hybrid DFT (HSE06) run on triclinic (HF)4(NO2F) (No. 1) finished: calculated smallest direct band-gap energy E_g,dir = 6.76 eV
hybrid DFT (HSE06) run on rhombohedral SrZnSn2O6 (No. 146) finished: calculated smallest direct band-gap energy E_g,dir = 4.34 eV, calculated density = 5.47 g/cm3, decomposition energy (negative if stable) = 31 meV atom⁻¹
r²SCAN+rVV10 run on rhombohedral FeO(OH) (No. 160) finished: calculated smallest direct band-gap energy E_g,dir = 1.61 eV
hybrid DFT (HSE06) run on ZnAl2As4 (P21) finished: calculated smallest direct band-gap energy E_g,dir = 1.95 eV
hybrid DFT (HSE06) run on AgWO3(OH)·H2O (P21) finished: calculated smallest direct band-gap energy E_g,dir = 3.08 eV
hybrid DFT (HSE06) run on orthorhombic NaP (No. 19) finished: calculated smallest direct band-gap energy E_g,dir = 1.59 eV
DFT (r2SCAN) run on cubic Cs2MgSnBr6 (No. 225) finished: calculated smallest direct band-gap energy E_g,dir = 3.13 eV
hybrid DFT (HSE06) run on tetragonal AuAlGeSe4 (No. 82) finished: calculated smallest direct band-gap energy E_g,dir = 1.99 eV, calculated electronic band gap E_g with SOC included = 1.89 eV
hybrid DFT (HSE06) run on monoclinic CdSbS2Br (No. 12) finished: calculated smallest direct band-gap energy E_g,dir = 2.38 eV
hybrid DFT (HSE06) run on monoclinic As2O3 (No. 7) finished: calculated smallest direct band-gap energy E_g,dir = 5.03 eV [experimental value: As2O3 (monoclinic, P21/c): band gap 4.0 eV]
hybrid DFT (HSE06) run on KLiHfSe3 (Cmcm) finished: calculated smallest direct band-gap energy E_g,dir = 2.00 eV
hybrid DFT (HSE06) run on rhombohedral BiAlO3 (No. 160) finished: calculated smallest direct band-gap energy E_g,dir = 4.16 eV
DFT (r2SCAN) run on monoclinic KBa2LuSi2O8 (No. 15) finished: calculated smallest direct band-gap energy E_g,dir = 5.44 eV
hybrid DFT (HSE06) run on monoclinic NaAlF4 (No. 14) finished: calculated smallest direct band-gap energy E_g,dir = 9.40 eV
hybrid DFT (HSE06) run on monoclinic Zr5Ti9S28 (No. 12) finished: calculated smallest direct band-gap energy E_g,dir = 1.00 eV
hybrid DFT (HSE06) run on orthorhombic BaAgP3O9 (No. 19) finished: calculated smallest direct band-gap energy E_g,dir = 5.15 eV
hybrid DFT (HSE06) run on orthorhombic K2NbO3(OH) (No. 43) finished: calculated smallest direct band-gap energy E_g,dir = 4.04 eV
hybrid DFT (HSE06) run on cubic LiCa4B3N6 (No. 229) finished: calculated smallest direct band-gap energy E_g,dir = 4.22 eV
hybrid DFT (HSE06) run on monoclinic ThTiGeO6 (No. 8) finished: calculated smallest direct band-gap energy E_g,dir = 5.09 eV
HSE06+D3 run on tetragonal RbAgTe (No. 129) finished: calculated smallest direct band-gap energy E_g,dir = 1.76 eV, calculated density = 5.87 g/cm3, decomposition energy (negative if stable) = 9 meV atom⁻¹
hybrid DFT (HSE06) run on rhombohedral Ba2CdWO6 (No. 146) finished: calculated smallest direct band-gap energy E_g,dir = 4.31 eV, calculated density = 6.90 g/cm3, decomposition energy (negative if stable) = 135 meV atom⁻¹
hybrid DFT (HSE06) run on trigonal Mo2TeS3 (No. 156) finished: calculated smallest direct band-gap energy E_g,dir = 1.13 eV
hybrid DFT (HSE06) run on tetragonal AgCaTeF (No. 129) finished: calculated smallest direct band-gap energy E_g,dir = 2.25 eV
hybrid DFT (HSE06) run on cubic Cs2CaOsH6 (No. 225) finished: calculated smallest direct band-gap energy E_g,dir = 2.54 eV
hybrid DFT (HSE06) run on orthorhombic LiBeF3 (No. 40) finished: calculated smallest direct band-gap energy E_g,dir = 9.87 eV
hybrid DFT (HSE06) run on tetragonal Cs2GaBrF4 (No. 123) finished: calculated smallest direct band-gap energy E_g,dir = 4.14 eV
hybrid DFT (HSE06) run on Mn3SnTe4 (R-3m) finished: calculated smallest direct band-gap energy E_g,dir = 1.36 eV
r²SCAN+rVV10 run on tetragonal RbK2Ba2Bi3 (No. 121) finished: calculated smallest direct band-gap energy E_g,dir = 0.50 eV
hybrid DFT (HSE06) run on SbOF (P212121) finished: calculated smallest direct band-gap energy E_g,dir = 4.85 eV
hybrid DFT (HSE06) run on Sr5Ag2O8 (I4/mmm) finished: calculated smallest direct band-gap energy E_g,dir = 2.34 eV
DFT (r2SCAN) run on cubic LiTl2YCl6 (No. 225) finished: calculated smallest direct band-gap energy E_g,dir = 4.61 eV
hybrid DFT (HSE06) run on trigonal Cs2Tl2V2O7 (No. 164) finished: calculated smallest direct band-gap energy E_g,dir = 3.46 eV